Calculated properties

the gas-phase reaction SiH3N(C(CH3)(NCH3))(CH3) → SiH3N(C(CH3)(N))(CH3) + CH3
functional: a collision-limit estimate on r²SCAN-D4//PBE0-D3(BJ) with Lindemann falloff
remark: not checked against measurements
log10 of an upper bound on the rate constant in s⁻¹ (300 °C, in 100 Pa of N2): -8.5